Calculated properties

compound & symmetry & system & method & remark & result \\
\hline
hydroxylated wurtzite ZnO(0001), with 5.6 bridging OH per nm² & - & surface O atom (bonded to H and Zn, and to Zn of the adsorbate; donating an H bond to O; 0.6 Å above the adsorbate-free surface's top heavy atom) beside the adsorbed product of the step O-ZnEt* + H2O2 → O-Zn(OEt)* + H2O (earlier: ZnEt2 binds at O-H and loses Et as C2H6), coverage 0.92 per nm² & r2SCAN+rVV10 & the slab has an unscreened polarization field; the product may have lower forms & bonded O–H distance 0.97 Å; bonded O–Zn distance 1.98 Å; O–Zn bond length to the adsorbate 1.91 Å; d(H···O) of the donated H-bond 2.08 Å \\
cubic ZnSe & - & aluminum at the zinc position, +1 charge state, 1 × 10²⁰ defects per cm³, at 300 K within the relaxation time approximation, excluding scattering by free carriers & r2SCAN + T-matrix and Boltzmann transport & this method missed its lab check on dopants that give free carriers; the defect's scattering is probably a little low & 50% accumulation frequency of the lattice thermal conductivity 1.3 THz; phonon MFP at 50% thermal conductivity accumulation 130 nm \\
As-substituted InP (F-43m, 1.56% As occupancy on the P site, 3.1×10²⁰ cm⁻³) & - & periodic dopant array, charge state q = 0, cell fixed to the undoped r2SCAN+rVV10 lattice, no SOC & TASK on r2SCAN geometries & not checked against measurements & zone-folding-corrected conduction-band group velocity relative to the undoped band's, at the Fermi level that one electron per dopant would give 1; Bloch character of the unfolded conduction band at the filling level for one electron per dopant atom 100 %; As character of the conduction band at the Fermi level corresponding to one electron per dopant 0.6 %; projected weight of the undoped conduction band on the atom to be replaced, at the level one electron per dopant would reach 0.7 % \\
reaction 5/3 AlH3(N(CH3)3)(g) + WCl5(g) → W(s) + 5/3 AlCl3(g) + 5/3 N(CH3)3(g) + 5/2 H2(g) & - & - & CCSD(T) with measured sublimation enthalpies & - & enthalpy of reaction at 298 K -5.17 eV \\
cubic Y₂O₃ & - & interstitial hydrogen atom adjacent to an interstitial hydrogen atom, charge -1, spin 1/2, about C3 symmetry, nucleus: H with 6 O at 2.40 to 2.54 Å and 4 Y at 2.45 to 2.49 Å, part of the defect and with the most spin & PBEsol on HSE06 geometries & this charge is never the stable one & isotropic hyperfine constant a of the ¹H nucleus 920 MHz; ¹H dipolar hyperfine coupling T (A∥ = a_iso + 2T) 0.77 MHz; N↑ − N↓ in the atom's Voronoi cell 0.526 electrons \\
Si–O bond-breaking step in the wet etching of SiO₂ (modeled by the Si(OSiH₃)₃-OSiH₃ cluster) by aqueous HF with HCl & - & extra explicit H2O: 3, etchant: 1 mol/L, preassociated, mechanism: associative & ωB97M-V/SMD//B3LYP-D4 & this method missed its lab check; the change with temperature is unreliable & Gibbs free energy barrier at 80 °C (largest rise from the reactants or any preceding minimum) 79.6 kJ/mol; decadic logarithm of the Eyring–Polanyi rate per bond in s⁻¹ at 80 °C with the pre-formed etchant complex at 1 mol dm⁻³ 1.1 \\
ordered Hf₀.₅Zr₀.₅O₂ & #7 & aluminum at the hafnium position adjacent to titanium at the hafnium position, ordered alloy, lowest-energy configuration for each charge state & r2SCAN & the pair may not be bound; not checked against measurements & defect relaxation volume in charge state -3 at EF = E_VBM 2.6 Å3; ΔV_rel (q = -3, EF = EC) -3.6 Å3 \\
reaction Mo(N(CH3)2)4(g) + 16 H2O(g) → Mo(s) + 8 CO2(g) + 28 H2(g) + 2 N2(g) & - & - & CCSD(T) with measured sublimation enthalpies & - & enthalpy of reaction at 298 K 6.67 eV \\
monoclinic HfO₂(1̄11) with hydroxyl coverages of 2.3 OH/nm² (terminal) and 2.3 OH/nm² (bridging) & - & reaction Ru(dmbd)(CO)3 → Ru(dmbd)(CO)2* + CO (neutral ligand's displacement; dmbd = 2,3-dimethylbutadiene), A = 1.31 nm² per surface cell & rev-vdW-DF2//r2SCAN+rVV10 & not checked against measurements; the barrier may be largely the molecule's release from another site & transition-state energy relative to the adsorbed state 1.54 eV; ETS − E(separated reactants) 0.76 eV; activation energy of the reverse reaction starting from the adsorbed products 0.47 eV; maximum uphill energy along the full pathway through desorption, from any state to any later one 1.54 eV \\
SiHCl3 adsorbed on Si-terminated MnP-type RhSi(011) (axes b < a < c) precovered with 3.8 PF3 per nm² & - & in-plane cell area 1.58 nm² & optB88-vdW//rev-vdW-DF2 & the same calculation in rev-vdW-DF2 missed its lab check on clean surfaces; it binds differently on the clean surface & change in adsorption energy relative to the clean surface (positive = weaker binding) 0.01 eV \\
the aqueous cleavage of the In-O bond of In(OH)2(H2O)-OSi(OH)3 (a cluster model of a silicate of In) by H3PO4 & - & 3 further explicit waters, etchant at 1 mol/L, a path on which the metal first binds the new group & ωB97M-V/SMD//B3LYP-D4 & this method missed its lab check; includes the metal's uptake of water; the metal may hold too few waters; forms with a further bridge, which can be much lower, were left out & G_rel of the reactant complex (RC) at 25 °C, with the infinitely separated reactants set to zero -63.9 kJ/mol; G_rel of the 1st TS (forming In–O bond, 25 °C, zero at separated reactants) -48.9 kJ/mol; Gibbs free energy of the first intermediate (bond intact, new non-water ligand on the metal) relative to the separated reactants at 25 °C -92.1 kJ/mol; Gibbs free energy of TS2 (2 H transfers) relative to the separated reactants at 25 °C -61.9 kJ/mol; ΔG of the second intermediate vs. separated reactants (bond intact, new ligand other than H2O on the metal, 25 °C) -76.6 kJ/mol; Gibbs free energy of TS3 (In-O bond cleavage) relative to the separated reactants at 25 °C -46.9 kJ/mol \\
GeSe₂ in the amorphous state & - & one Xe atom, at one supercell's bottleneck, with a closest Xe–Se contact of 3.50 Å and its centre 2.17 Å from the nearest atom of the empty host & PBE0-D3(BJ) on r2SCAN+rVV10 geometries & not checked against measurements; a learned potential made the glass; the top is approximate, as no saddle converged & overall permeation barrier along the optimal minimum-energy path (MEP) through the glass, referenced to the isolated gas species 0.81 eV; diffusion activation energy ED (maximum along the most favourable pathway through the glass, measured from the most stable site) 1.21 eV \\
zinc-blende GaP & - & hafnium at the gallium position, total magnetization (μB): 1 for q = 0, 2 for q = -1 & HISS & such values missed their lab check & emission bandwidth at 0 K for hole capture by a center of charge -1 0.11 eV \\
initially bare Ge(100), with buckled dimers (p(2×2)), then modified (added O: 18.8 per nm²) & - & recoil ejection of GeO from the surface, kick along the outward normal to the group GeO as a whole with ligands that it shared with its neighbours, which has 3 Ge-O and 1 O-Ge bonds to the surface and whose Ge lies 1.11 Å below the highest atom, 1.28 nm² cell at 0 K, one trajectory after a recoil of 18.21 eV, the departing fragment being the kicked atoms with any ligands that hung on them, less any that have broken away & r2SCAN molecular dynamics & - & force opposing the fragment's departure at 8.5 fs 5.17 eV/Å; force opposing the fragment's departure at 17.42 fs 6.33 eV/Å; force opposing the fragment's departure at 27.17 fs 6.41 eV/Å; force opposing the fragment's departure at 38.78 fs 6.39 eV/Å; force opposing the fragment's departure at 52.98 fs 5.53 eV/Å; force opposing the fragment's departure at 73.33 fs 2.35 eV/Å \\
wurtzite GaN & P63mc & Li on Ga's site next to Mg on Ga's site, net spin 1 μB at charge -2 and 0 μB at charge -3 & HSE06 & the pair isn't bound at some charges; such energies were too low in their lab check & Eem for electron capture at q = -2 (vertical, if radiative) 0.46 eV; vertical photoionization energy for electron emission from charge state -3 1.92 eV; vertical PL energy, valence band hole captured by the defect at q = -3 1.30 eV; vertical optical transition energy for hole ionization at q = -2 2.75 eV \\
6-cation-layer (0001) free-standing slab of La₂O₃ in the hexagonal P-3m1 phase & - & hkl in the 3.9 × 3.9 × 6.1 Å setting, 2×2 supercell, unpassivated, 1 Sc-substituted La sites per 53 Å² cell, dopants in the centre of the film & one-shot HSE06 on r2SCAN+rVV10 orbitals and geometries & not checked against measurements & solution energy (taking up bixbyite Sc2O3 and giving off hexagonal La2O3) 1.032 eV per Sc \\
amorphous InGaZnO_x (In/Ga/Zn molar ratio 4/1/1) & - & O atom (of a hydroxyl; neighbours In at 2.20 Å (which has 6 O), In at 2.21 Å (6 O), In at 2.38 Å (5 O); H at 0.967 Å; 0.97 Å from the defect) at interstitial H (charge +1; as a hydroxyl; nearest metals In at 2.6 Å, In at 2.7 Å, In at 2.7 Å, In at 3.0 Å and In at 3.1 Å) & HSE06 on r2SCAN geometries & such values missed their lab check; a learned potential made the glass & ¹⁷O NMR quadrupolar coupling parameter C_Q -6.43 MHz; quadrupole asymmetry parameter η 0.58 \\
non-crystalline HfO₂ layer over a non-crystalline In₂O₃ underlayer & - & O atom (bonded to 2 In at 2.13 to 2.15 Å and 2 Hf at 2.18 to 2.25 Å; 2.3 Å from the defect's centre; 0.3 Å into the amorphous In2O3 from the interface) at an O vacancy (charge +2; 1.3 Å into the amorphous In2O3 from the interface) in a stack & PBEsol ΔSCF on HSE06 geometries & atoms' shifts narrowly missed their lab check; one small model of the interface; includes a wider rearrangement of the stack & defect-induced shift in the O 1s binding energy of the same atom 0.45 eV; O 1s binding-energy shift excluding final-state screening, vs. the same atom with no defect 0.53 eV; final-state relaxation contribution to the O 1s BE shift vs. the same atom with no defect -0.08 eV \\
monoclinic ZrO2 & P21/c & Rh on Zr's site, charge +2, spin 3/2, about C1 symmetry, nucleus: Zr with 7 O at 2.03 to 2.29 Å, 3.8 Å from the atom with the most spin & r2SCAN on HSE06 geometries & hardly checked against measurements for such a metal; a lower, rearranged state exists; the isotropic part lacks core polarization; in a test radical the isotropic part was over 25% off the all-electron value & Zr-91 spin-dipolar hyperfine constant A_dip (A∥ = A_iso + 2A_dip) 0.35 MHz \\
zinc-blende AlAs & F-43m & Be on Al's site next to interstitial H, charge 0, C3v symmetry, local vibrational mode: the highest of 5, mainly a stretch of As-H & HSE06 at r2SCAN's lattice & - & harmonic frequency calculated in the 64-atom host supercell with one k-point 2136 cm^-1 \\
Zr-doped layered hexagonal ZnO with charge-compensating cation vacancies (Zr on 4.17%, vacancies on 4.17% of cation sites), layers held flat & - & zero stress, one Zn₄₄Zr₂O₄₈ special quasirandom structure (SQS) & PBEsol & not checked against measurements & a-axis lattice constant 3.423 Å; unit-cell dimension along the c axis 4.490 Å \\
F loss from WOF₄* to give WOF₃* and F* on the Si-terminated (112) facet of tetragonal-phase WSi₂ already carrying 18.5 W adatoms per nm² & - & in-plane cell area 1.24 nm² & optB88-vdW//rev-vdW-DF2 & the same calculation in rev-vdW-DF2 missed its lab check on clean surfaces' barriers; an adsorbed state may be short-lived; it may split as it lands; the layer is metastable; only an estimate, as no saddle converged & reaction barrier measured from the adsorbed reactant 0.01 eV \\
gaseous GeH3F & - & name: fluorogermane & binary-encounter-Bethe (BEB) theory on G0W0 levels//ωB97X-D3(BJ) & not checked against measurements & position of the maximum in the electron ionisation cross-section 82 eV \\
OsAl & #221 & iron at the aluminum position, chemical potentials bounded by the elemental phases or spontaneous vacancy formation, competing compounds not considered & PBEsol on r2SCAN geometries & not checked against measurements & solution energy of Fe under Os-rich conditions, relative to bulk Fe 0.26 eV; solution energy of Fe under Al-rich conditions, relative to bulk Fe 0.97 eV \\
Zn-doped 4H-SiC (P6₃mc, 1.3×10²¹ cm⁻³, 2.78% of C sites substituted) & - & ordered array of neutral impurities on hexagonal (h) sites, 4 nearest-neighbor Si, pure host's r2SCAN lattice, local symmetry 3m, spin-orbit coupling neglected & TASK on r2SCAN geometries & not checked against measurements & theoretical host Eg without dopants 2.955 eV \\
fully strained Al₀.₂₅Ga₀.₇₅N on (0001) GaN & - & Al atom (bonded to 1 H at 1.77 Å and 4 N at 1.92 to 2.00 Å; bonded to the added H; 4.2 Å into the Al0.25Ga0.75N from the interface at the Ga face (0001) of GaN) at interstitial H (charge -1; 4.8 Å into the Al0.25Ga0.75N from the interface at the Ga face (0001) of GaN) in a stack & PBEsol ΔSCF on HSE06 geometries & atoms' shifts narrowly missed their lab check; one small model of the interface; the alloy is an ordered stand-in; the frozen core made Al's shifts 12% off in test molecules & defect-induced shift in the Al 2p binding energy of the same atom -0.60 eV; Al 2p binding-energy shift excluding final-state screening, vs. the same atom with no defect -0.51 eV \\
P_Si defect 0.7 Å beneath the Si/Ti-terminated (210) surface of TiSi & - & lattice parameters b < c < a & RPBE on rescaled rev-vdW-DF2 geometries & the same calculation in rev-vdW-DF2 missed its lab check on pure metals & substitution energy of P for Si (P referenced to gas-phase PH₃ minus 3/2 H₂, Si to solid Si) -0.52 eV; energy of segregation from the corresponding site 5.0 Å deep to this site (negative if favorable) -0.23 eV \\
NbC & #225 & chlorine hopping between interstitial positions, Cl on the C sublattice in equilibrium, displaced C ejected, ambient 1 bar of Cl₂, dilute-limit, compound formation neglected & PBEsol + harmonic transition-state theory on rescaled r2SCAN geometries and vibrations & not checked against measurements; the defect's cell may have distorted, which slightly raises its energy; the small cell strains the interstitial, raising its energy; the small cell strains the saddle, raising its energy; a lower path may have been missed; reaching this path from the most stable site may cost more & log10 permeability in atoms/(m·s) at 100 °C -127.4; log10 permeability in atoms/(m·s) at 400 °C -62.8; log10 permeability in atoms/(m·s) at 800 °C -32.8 \\
β-Ga₂O₃ & - & tin at the gallium position adjacent to a gallium-site vacancy, charge 0, spin 1, on the Ga site with 4 O at a mean 1.84 Å and the Ga site with 4 O at a mean 1.84 Å, about C2h symmetry, nucleus: Sn with 6 O at 2.03 to 2.06 Å, part of the defect, 3.68 Å from the atom with the most spin & DD-PBE0 on HSE06 geometries & the isotropic part lacks core polarization & isotropic ¹¹⁹Sn hyperfine coupling constant A_iso 3.12 MHz; anisotropic ¹¹⁹Sn hyperfine coupling constant b (A∥ = a + 2b) -0.59 MHz \\
MgO & #225 & silver at the magnesium position, total magnetization (μB): 1 for q = 0, 0 for q = -1 & DD-r2SCAN & such values missed their lab check & relaxation energy in charge state 0, from the equilibrium geometry of charge state -1 1.33 eV; Huang–Rhys S of the final charge state 0 after a vertical transition at the geometry of charge state -1 20; effective vibrational quantum ħΩ at charge 0 along the generalized coordinate Q between charge states 0 and -1 61 meV; relaxation energy in charge state -1, from the equilibrium geometry of charge state 0 1.45 eV; Huang–Rhys S of the final charge state -1 after a vertical transition at the geometry of charge state 0 21; effective vibrational quantum ħΩ at charge -1 along the generalized coordinate Q between charge states 0 and -1 62 meV \\
bixbyite In₂O₃ & #206 & mercury at the indium position, In site, CN = 6 (O), d_avg = 2.19 Å, M = 1 μB (q = 0), 0 μB (q = -1) & HSE06 & the host also self-traps holes; such values missed their lab check & emission bandwidth at 0 K for hole capture by a center of charge -1 0.41 eV \\
4H-SiC & - & phosphorus at the carbon position adjacent to vanadium at the silicon position, 4H polytype, charge +1, spin 1/2, on the quasi-cubic site of C and the quasi-cubic site of Si, about Cs symmetry, nucleus: V with 4 C at 1.89 to 2.40 Å, 1 P at 2.31 Å and 1 Si at 2.63 Å, part of the defect and with the most spin & PBEsol on HSE06 geometries & transition-metal guests' couplings missed their lab check; the orbital term is left out, and may be large & Fermi contact contribution to the ⁵¹V hyperfine coupling -75.3 MHz; axial anisotropy (A∥ − A_iso)/2 of the ⁵¹V hyperfine tensor -72.8 MHz \\